Simulation summary

| formula | system | functional | remark | E_2 + E_2 − E_N (adsorbed clusters, N the total number of atoms) [eV] |
|---|---|---|---|---|
| a 4-atom Nb cluster on monolayer MoSe2 | lowest form found, unreacted with the surface | rev-vdW-DF2 | the same calculation in r2SCAN+rVV10 missed its lab check; rests on an intact structure that is metastable against reacting with the surface | 3.90 |